{"compound": "Cu2ErLaSi2", "space_group": "P-3m1", "method": "DFT (PBEsol)", "net spin moment [Bohr magnetons per atom]": 0.45}
{"compound": "FeNi3S4", "space_group": "P-43m", "system": "ε_biax = +2% in the (001) plane", "method": "DFT (PBEsol)", "net spin moment [Bohr magnetons per atom]": 0.08}
{"compound": "MnSnGe", "space_group": "I4mm", "method": "DFT (r2SCAN)", "net spin moment [Bohr magnetons per atom]": 1.02}
{"compound": "CoGdPb5", "space_group": "P4/mmm", "system": "ε_biax = +2% in the (001) plane", "method": "HISS", "net spin moment [Bohr magnetons per atom]": 1.29}
{"compound": "NiPd4Pt5", "space_group": "P4/mmm", "method": "DFT-LDA", "net spin moment [Bohr magnetons per atom]": 0.00}
{"compound": "VSnS2Se2", "space_group": "Pm", "system": "+4.5% biaxial strain in the (100) plane", "method": "r²SCAN+rVV10", "net spin moment [Bohr magnetons per atom]": 0.16}
{"compound": "defect chalcopyrite cobalt thiogallate", "system": "parallel spins", "method": "LDA+U", "net spin moment [Bohr magnetons per atom]": 0.43}
{"compound": "Ag3F7V", "space_group": "Cm", "method": "MS-PBEl", "net spin moment [Bohr magnetons per atom]": 0.09}
{"compound": "Al2Co2CuIrMn2", "space_group": "Fmm2", "method": "DFT (PBEsol)", "net spin moment [Bohr magnetons per atom]": 1.02}
{"compound": "Fe3Ni5", "space_group": "P4/mmm", "system": "at 3 gigapascals", "method": "DFT (r2SCAN)", "net spin moment [Bohr magnetons per atom]": 1.46}
{"compound": "Co3FeMnNi3", "space_group": "Cccm", "system": "ε_biax = +2% in the (001) plane", "method": "hybrid DFT (HSE06)", "net spin moment [Bohr magnetons per atom]": 1.90}
{"compound": "InGaCrAlO6", "space_group": "R3", "system": "spins parallel", "method": "SOGGA", "net spin moment [Bohr magnetons per atom]": 0.30}
{"compound": "F2MnNiO2", "space_group": "Cmmm", "method": "DFT (r2SCAN)", "remark": "not the ground state", "net spin moment [Bohr magnetons per atom]": 0.83}
{"compound": "Fe3Pd5", "space_group": "Cmmm", "system": "ferromagnetic", "method": "vdW-DF-cx", "net spin moment [Bohr magnetons per atom]": 1.36}
{"compound": "Co5Cu4Ni", "space_group": "P3m1", "method": "optB88-vdW", "net spin moment [Bohr magnetons per atom]": 0.81}
{"compound": "F6NO2Pt", "space_group": "Cmmm", "system": "-1.6% uniaxial deformation along [010]", "method": "rev-vdW-DF2", "net spin moment [Bohr magnetons per atom]": 0.10}